Simulation summary

With vdW-DF2, we obtain for Lu4Ir2AgAuC2 (space group I4/mmm) a mean density of states in a window of roughly ±0.2 eV centred on EF of 0.306 states/eV per atom. With PET-OMat-S (machine-learned potential), we obtain for Ge5SiN8 (space group F-43m) (-1.5% (111) biaxial strain) a mean κ_lat (T = 300 K) of 43.53 W/mK, an in-plane (⊥ c) lattice thermal conductivity at 300 K of 43.23 W/mK, a κL,c(300 K) of 44.12 W/mK and a directionally averaged lattice thermal conductivity at 300 K without isotope scattering of 46.34 W/mK.